DFT results

DFT (r2SCAN) gives the tantalum impurity at a Σ13 (510)/[001] symmetric tilt grain boundary in face-centered cubic copper (on Cu sites, solute coverage 1.02 atoms/nm²) a smallest distance between an tantalum atom and any copper atom of 2.66 Å, a Bader charge on the tantalum solute of 1.26 e and a change in grain boundary normal expansion with respect to the clean boundary of 0.00 Å.